| Crystal | Space group | Case | Method | Remark | Hole mass (harmonic mean over directions) [m_e] | Energy relative to the unstrained cell [meV/atom] |
|---|---|---|---|---|---|---|
| Ba3ZrTi2O9 | P4/mmm | +3% biaxial strain in the (100) plane | DFT-PBEsol | doubtful | 1.275 | 24.19 |